LaYAu2 [P4/mmm] by DFT (r2SCAN) -> imaginary part of the interband dielectric function at 0.5 eV 64, imaginary part of the interband dielectric function at 0.75 eV 52, imaginary part of the interband dielectric function at 1 eV 32, imaginary part of the interband dielectric function at 1.25 eV 18, imaginary part of the interband dielectric function at 1.5 eV 12, imaginary part of the interband dielectric function at 2 eV 13
Mo6S8Sb [No. 148] by DFT (r2SCAN) -> imaginary part of the interband dielectric function at 0.5 eV 20, imaginary part of the interband dielectric function at 0.75 eV 33, imaginary part of the interband dielectric function at 1 eV 21, imaginary part of the interband dielectric function at 1.25 eV 15, imaginary part of the interband dielectric function at 1.5 eV 9.3, imaginary part of the interband dielectric function at 2 eV 11
CuPd2Ta [No. 139] by DFT (r2SCAN) -> imaginary part of the interband dielectric function at 3 eV 21, imaginary part of the interband dielectric function at 5 eV 11
BaPdSi2 [Pmmn] by DFT (r2SCAN) -> imaginary part of the interband dielectric function at 3 eV 11, imaginary part of the interband dielectric function at 5 eV 7.1
In4Zn [No. 87] by DFT (r2SCAN) -> imaginary part of the interband dielectric function at 0.5 eV 91, imaginary part of the interband dielectric function at 0.75 eV 39, imaginary part of the interband dielectric function at 1 eV 31, imaginary part of the interband dielectric function at 1.25 eV 41, imaginary part of the interband dielectric function at 1.5 eV 32, imaginary part of the interband dielectric function at 2 eV 12
Sr2Pd3AlSi4 [P-4m2] by DFT (r2SCAN) -> imaginary part of the interband dielectric function at 0.5 eV 63, imaginary part of the interband dielectric function at 0.75 eV 42, imaginary part of the interband dielectric function at 1 eV 30, imaginary part of the interband dielectric function at 1.25 eV 25, imaginary part of the interband dielectric function at 1.5 eV 16, imaginary part of the interband dielectric function at 2 eV 9.6
Y3CuGa2Al3 [P-62m] by DFT (r2SCAN) -> imaginary part of the interband dielectric function at 0.5 eV 51, imaginary part of the interband dielectric function at 0.75 eV 36, imaginary part of the interband dielectric function at 1 eV 24, imaginary part of the interband dielectric function at 1.25 eV 28, imaginary part of the interband dielectric function at 1.5 eV 29, imaginary part of the interband dielectric function at 2 eV 22
RuRh5B4 [C2/m] by DFT (r2SCAN) -> imaginary part of the interband dielectric function at 3 eV 12, imaginary part of the interband dielectric function at 5 eV 11
Ti2RhIr5 [Amm2] by DFT (r2SCAN) -> imaginary part of the interband dielectric function at 0.5 eV 83, imaginary part of the interband dielectric function at 0.75 eV 49, imaginary part of the interband dielectric function at 1 eV 29, imaginary part of the interband dielectric function at 1.25 eV 26, imaginary part of the interband dielectric function at 1.5 eV 32, imaginary part of the interband dielectric function at 2 eV 34
MgPt2Sc2 [No. 127] by DFT (r2SCAN) -> imaginary part of the interband dielectric function at 3 eV 12, imaginary part of the interband dielectric function at 5 eV 8.0
CaCu4Pd [No. 187] by DFT (r2SCAN) -> imaginary part of the interband dielectric function at 0.5 eV 84, imaginary part of the interband dielectric function at 0.75 eV 28, imaginary part of the interband dielectric function at 1 eV 40, imaginary part of the interband dielectric function at 1.25 eV 22, imaginary part of the interband dielectric function at 1.5 eV 15, imaginary part of the interband dielectric function at 2 eV 11
Ga5IrSc [No. 123] by DFT (r2SCAN) -> imaginary part of the interband dielectric function at 0.5 eV 46, imaginary part of the interband dielectric function at 0.75 eV 38, imaginary part of the interband dielectric function at 1 eV 33, imaginary part of the interband dielectric function at 1.25 eV 25, imaginary part of the interband dielectric function at 1.5 eV 22, imaginary part of the interband dielectric function at 2 eV 20
CaCuSi3 [No. 107] by DFT (r2SCAN) -> imaginary part of the interband dielectric function at 3 eV 20, imaginary part of the interband dielectric function at 5 eV 7.4
Al2Pd5Pt [No. 55] by DFT (r2SCAN) -> imaginary part of the interband dielectric function at 0.5 eV 31, imaginary part of the interband dielectric function at 0.75 eV 28, imaginary part of the interband dielectric function at 1 eV 25, imaginary part of the interband dielectric function at 1.25 eV 24, imaginary part of the interband dielectric function at 1.5 eV 24, imaginary part of the interband dielectric function at 2 eV 32
Ag7Au3Zn [No. 156] by DFT (r2SCAN) -> imaginary part of the interband dielectric function at 3 eV 3.1, imaginary part of the interband dielectric function at 5 eV 4.1
Rh2Ti [No. 65] by DFT (r2SCAN) -> imaginary part of the interband dielectric function at 0.5 eV 63, imaginary part of the interband dielectric function at 0.75 eV 37, imaginary part of the interband dielectric function at 1 eV 33, imaginary part of the interband dielectric function at 1.25 eV 33, imaginary part of the interband dielectric function at 1.5 eV 47, imaginary part of the interband dielectric function at 2 eV 38
FeCoRh [I4mm] by DFT (r2SCAN) -> imaginary part of the interband dielectric function at 0.5 eV 17, imaginary part of the interband dielectric function at 0.75 eV 30, imaginary part of the interband dielectric function at 1 eV 37, imaginary part of the interband dielectric function at 1.25 eV 37, imaginary part of the interband dielectric function at 1.5 eV 34, imaginary part of the interband dielectric function at 2 eV 24
RhCuAl2 [Cmme] by DFT (r2SCAN) -> imaginary part of the interband dielectric function at 0.5 eV 2.8, imaginary part of the interband dielectric function at 0.75 eV 6.4, imaginary part of the interband dielectric function at 1 eV 14, imaginary part of the interband dielectric function at 1.25 eV 21, imaginary part of the interband dielectric function at 1.5 eV 28, imaginary part of the interband dielectric function at 2 eV 29
Ca4MgZn2 [No. 166] by DFT (r2SCAN) -> imaginary part of the interband dielectric function at 3 eV 6.0, imaginary part of the interband dielectric function at 5 eV 2.8
Ir2Rh3Zn [No. 123] by DFT (r2SCAN) -> imaginary part of the interband dielectric function at 0.5 eV 176, imaginary part of the interband dielectric function at 0.75 eV 97, imaginary part of the interband dielectric function at 1 eV 68, imaginary part of the interband dielectric function at 1.25 eV 52, imaginary part of the interband dielectric function at 1.5 eV 45, imaginary part of the interband dielectric function at 2 eV 40
CHfNb [No. 31] by DFT (r2SCAN) -> imaginary part of the interband dielectric function at 3 eV 13, imaginary part of the interband dielectric function at 5 eV 10
Mg8Pd2Pt [No. 71] by DFT (r2SCAN) -> imaginary part of the interband dielectric function at 3 eV 7.6, imaginary part of the interband dielectric function at 5 eV 3.0
Al6AuLa [No. 123] by DFT (r2SCAN) -> imaginary part of the interband dielectric function at 0.5 eV 84, imaginary part of the interband dielectric function at 0.75 eV 48, imaginary part of the interband dielectric function at 1 eV 34, imaginary part of the interband dielectric function at 1.25 eV 32, imaginary part of the interband dielectric function at 1.5 eV 27, imaginary part of the interband dielectric function at 2 eV 23
C4La3Ru [No. 12] by DFT (r2SCAN) -> imaginary part of the interband dielectric function at 3 eV 8.6, imaginary part of the interband dielectric function at 5 eV 7.4